First-principles data

* Ba2CuZnGa2 (P-6m2): PET-OMAD-S (machine-learned potential) formation energy -0.25 eV/atom
* orthorhombic InGaSb<sub>2</sub>P<sub>4</sub> (Amm2, orthorhombic): HSE06 hybrid DFT calculated E<sub>g</sub> 0.00 eV
* rhombohedral LaTiAs<sub>2</sub> (R-3m, rhombohedral): rev-vdW-DF2 formation energy -1.16 eV/atom
* cubic ZrRuFeSn (F-43m, cubic), ε_[110] = +2.4%, uniaxial: HSEsol (remark: without LO-TO splitting) highest phonon wavenumber at q = 0 (without LO–TO splitting) 249 cm-1
* tetragonal Fr<sub>2</sub>ZnF<sub>4</sub> (I4/mmm, tetragonal): HSEsol+SOC K<sub>0</sub> 31 GPa
* Ga2AlNP2 (I-4m2), -1.5% uniaxial strain along [001]: PBEsol+D3(BJ) volume per atom 16.5 Å^3/atom
* rhombohedral LaYLuAlO<sub>6</sub> (R3, rhombohedral): GGA-PBEsol static dielectric constant κ 24.5
* tetragonal Ag<sub>3</sub>InAl<sub>2</sub>Se<sub>6</sub> (I-4, tetragonal): GGA-PBEsol volume per atom 25.1 Å^3/atom
* YHfPdCu (F-43m): GGA-PBEsol (remark: without LO-TO splitting) highest phonon wavenumber at q = 0 (without LO–TO splitting) 178 cm-1
* InAl2As3 (Imm2), at 4 GPa: r2SCAN meta-GGA minimum optical phonon frequency ω<sub>min</sub> at the Γ point (imaginary modes negative) 67.17 cm-1, directionally averaged lattice thermal conductivity κ<sub>L</sub> at 300 K 26.39 W/m·K, average lattice thermal conductivity of the isotopically pure crystal at 300 K 26.44 W/m·K
* TiRuCu4 (F-43m): r²SCAN-L volume per atom 12.7 Å^3/atom
* CuPdAg4 (Pmmm): SevenNet-0 (machine-learned potential) formation energy 0.02 eV/atom
* NaAgYInI6 (R3): r2SCAN meta-GGA static dielectric constant κ 11.9
* Pb2Zn3S3Se2 (R3m), on the lattice of Hg2Zn3S3Se2: DFT-LDA calculated E<sub>g</sub> 0.57 eV
* LaInGaSn (Pmmm): PET-OMAD-S (machine-learned potential) isotropic shear modulus μ (Hill approximation) 28.17 GPa, modulus of elasticity (Hill average) 73.42 GPa, Hill-averaged Poisson ratio 0.303, v<sub>L</sub> (polycrystal) 3.639 km s⁻¹, transverse sound velocity v<sub>t</sub> of the polycrystalline aggregate 1.935 km s⁻¹, θ<sub>D</sub>^el 221.9 K
* Be1 Cd2 Hg1 S4 (R3m, No. 160), lattice fixed to that of BeHgZn2S4: r2SCAN meta-GGA minimum optical phonon frequency ω<sub>min</sub> at the Γ point (imaginary modes negative) -32.90 cm-1, average high-frequency dielectric constant 6.085, long-wavelength refractive index n<sub>∞</sub> averaged over polarisation directions 2.467